According to r2SCAN, the Ru-F pair (Ru on Cu's site and F on Cu's site) in Cu (Fm-3m) (108-site supercell, pair separation 4.34 Å, ideal site separation 4.37 Å, 1 common host neighbor) has a shortest F-Cu distance of 2.23 Å and a displacement of F off the lattice site of 0.40 Å.